Simulation summary

Crystal  Case  Functional  Remark  Smallest-magnitude principal value of the ¹¹B hyperfine tensor [MHz]  Boron-11 HFC principal value (second largest in magnitude) [MHz]  Boron-11 HFC principal value (largest in magnitude) [MHz]  Part of the ¹¹B hyperfine constant a_iso due to core-electron spin polarization [MHz]
cubic BN  boron-on-nitrogen antisite defect, charge -1, spin 1/2, about C3v symmetry, nucleus: B with 3 N at 1.57 to 1.59 Å and 1 B at 1.60 Å, 1.6 Å from the atom with the most spin, mean of 3 alike  HSE06  in a test radical the isotropic part was over 25% off the all-electron value  1.70  1.87  13.9  -1.40